First-principles data

ordered In0.25Al0.75P (P-43m, No. 215), Ca atom occupying an Al lattice site (Ca(Al)), ordered phase of the alloy by DFT (r2SCAN) => Q_Bader(Ca), q = -1 1.42 e